| crystal | lab value | method | remark | result |
|---|---|---|---|---|
| Fd-3m Bi2Ru2O7(110) on F-43m SiC(110) | - | r2SCAN+rVV10 with HSE06 band edges | this method failed a lab check: a barrier's change between two metals on one substrate | Schottky barrier Φ_n 0.937 eV; Schottky barrier Φ_p 1.29 eV |
| WSi2(001) (I4/mmm) on top of Cu2HgSiSe4(010) (Pmn21) | - | r2SCAN+rVV10 with HSE06 band edges | this method failed a lab check: a barrier's change between two metals on one substrate | Schottky barrier Φ_n 0.0292 eV; Schottky barrier Φ_p 1.01 eV |
| Hf2Si(101) (I4/mcm) on top of Zn2SnO4(100) (Imma) [spinel (110)] | - | r2SCAN+rVV10 with HSE06 band edges | this method failed a lab check: a barrier's change between two metals on one substrate | Schottky barrier Φ_n -0.0543 eV; Schottky barrier Φ_p 2.87 eV |
| monolayer GaS on Ti(0001) | - | r2SCAN+rVV10 with HSE06 band edges | the sheet didn't stay whole; this method failed a lab check: a barrier's change between two contacts, against spectra | Schottky barrier Φ_n 1.73 eV; Schottky barrier Φ_p 1.54 eV |
| MoN(11-20) (P63mc) on top of CaMg2As2(0001) (P-3m1) | - | r2SCAN+rVV10 with HSE06 band edges | this method failed a lab check: a barrier's change between two metals on one substrate | Schottky barrier Φ_n 0.759 eV; Schottky barrier Φ_p 1.08 eV |
| NdPt2(100) (Fd-3m) on top of WO3(001) (P4/nmm) | - | r2SCAN+rVV10 with HSE06 band edges | this method failed a lab check: a barrier's change between two metals on one substrate; 4f levels left out | Schottky barrier Φ_n -0.744 eV; Schottky barrier Φ_p 2.41 eV |
| Pt(111) (Fm-3m) on top of CdS(0001)A (P63mc) | Pt on CdS: Schottky barrier for electrons 1.1 eV (300 K, n-type, highest reported value) | r2SCAN+rVV10 with HSE06 band edges | this method failed a lab check: a barrier's change between two metals on one substrate | Schottky barrier Φ_n 1.25 eV; Schottky barrier Φ_p 0.942 eV |
| Pt2Si(101) (I4/mmm) on top of La2SiO5(100) (P21/c) | - | r2SCAN+rVV10 with HSE06 band edges | this method failed a lab check: a barrier's change between two metals on one substrate | Schottky barrier Φ_n 2.88 eV; Schottky barrier Φ_p 3.36 eV |
| Pm-3m LaPd3(110) on Fd-3m C(110) | - | r2SCAN+rVV10 with HSE06 band edges | this method failed a lab check: a barrier's change between two metals on one substrate | Schottky barrier Φ_n 3.96 eV; Schottky barrier Φ_p 1.35 eV |
| Hf3Al3C5(0001) (P63/mmc) on top of AlF3(10-11) (R-3c) | - | r2SCAN+rVV10 with HSE06 band edges | this method failed a lab check: a barrier's change between two metals on one substrate | Schottky barrier Φ_n 2.95 eV; Schottky barrier Φ_p 7.80 eV |
| V(110) on ThO2(111) (fluorite structure) | - | r2SCAN+rVV10 with HSE06 band edges | - | Schottky barrier Φ_n 1.67 eV |
| ZrSiTe/single-layer MoSe2 | - | r2SCAN+rVV10 with HSE06 band edges | this method failed a lab check: a barrier's change between two contacts, against spectra | Schottky barrier Φ_n 1.13 eV; Schottky barrier Φ_p 0.670 eV |
| HfN(100)/single-layer MoSe2 | - | r2SCAN+rVV10 with HSE06 band edges | this method failed a lab check: a barrier's change between two contacts, against spectra | Schottky barrier Φ_n 0.461 eV; Schottky barrier Φ_p 1.34 eV |
| Im-3m Ta(110) on I-42d CuAlSe2(101) | - | r2SCAN+rVV10 with HSE06 band edges | this method failed a lab check: a barrier's change between two metals on one substrate | Schottky barrier Φ_n 0.921 eV; Schottky barrier Φ_p 1.39 eV |
| IrSi/InAlAs2(110) interface | - | r2SCAN with HSE06 band edges | this method failed a lab check: a barrier's change between two contacts on one III–V crystal; this method failed a lab check: a barrier's change between two nitrides or other such compounds on Si or Ge | Schottky barrier Φ_n 0.428 eV; Schottky barrier Φ_p 0.932 eV |
| Ta5Si3(101) (I4/mcm) on top of LiNbO2(0001) (P63/mmc) | - | r2SCAN+rVV10 with HSE06 band edges | this method failed a lab check: a barrier's change between two metals on one substrate | Schottky barrier Φ_n 1.80 eV; Schottky barrier Φ_p 0.554 eV |
| Ca/BeTe(001) interface | - | r2SCAN with HSE06 band edges | this method failed a lab check: a barrier's change between two contacts on one III–V crystal; this method failed a lab check: a barrier's change between two nitrides or other such compounds on Si or Ge | Schottky barrier Φ_n 0.865 eV; Schottky barrier Φ_p 1.54 eV |
| IrO2(100) (P42/mnm) on top of CdZnTe2(100) (P-4m2) [zincblende (110)], lattice match 2 | - | r2SCAN+rVV10 with HSE06 band edges | this method failed a lab check: a barrier's change between two metals on one substrate | Schottky barrier Φ_n 1.27 eV; Schottky barrier Φ_p 0.261 eV |
| Sb(0001) coating on Li2CO3(001) | - | r2SCAN+rVV10 with HSE06 band edges | - | Schottky barrier Φ_n 3.94 eV |
| Ta/InAlAs2(110) interface | - | r2SCAN with HSE06 band edges | this method failed a lab check: a barrier's change between two contacts on one III–V crystal; this method failed a lab check: a barrier's change between two nitrides or other such compounds on Si or Ge | Schottky barrier Φ_n 0.661 eV; Schottky barrier Φ_p 0.699 eV |
| Pd3Sn(100) (Pm-3m) on top of Na3PaF8(001) (I4/mmm) | - | r2SCAN+rVV10 with HSE06 band edges | this method failed a lab check: a barrier's change between two metals on one substrate | Schottky barrier Φ_n 1.94 eV; Schottky barrier Φ_p 4.37 eV |
| Ta5Ge3(110) (I4/mcm) on top of C(110) (Fd-3m) | - | r2SCAN+rVV10 with HSE06 band edges | this method failed a lab check: a barrier's change between two metals on one substrate | Schottky barrier Φ_n 4.31 eV; Schottky barrier Φ_p 0.991 eV |
| ScSb(100) (Fm-3m) on top of BaZnO2(01-12) (P3121) | - | r2SCAN+rVV10 with HSE06 band edges | this method failed a lab check: a barrier's change between two metals on one substrate | Schottky barrier Φ_n 0.889 eV; Schottky barrier Φ_p 3.09 eV |
| I41md NbP(001) on Pnna GeAsSe(001), fit 2 | - | r2SCAN+rVV10 with HSE06 band edges | this method failed a lab check: a barrier's change between two metals on one substrate | Schottky barrier Φ_n 1.20 eV; Schottky barrier Φ_p 1.07 eV |